Computed values

Formula, Space group, Theory, Volume [Å³ per atom]
Zn2BeSe3, P31, r2SCAN+rVV10, 20.5